adsorbed TiF4 on the NH-terminated TiN(111) surface, with NH groups occupying all of the next N positions, coverage 1.08 per nm², intact
functional: vdW-DF2
remark: an idealized termination
shortest bond length between an Ti atom of the adsorbate and an N atom of the surface: 2.03 Å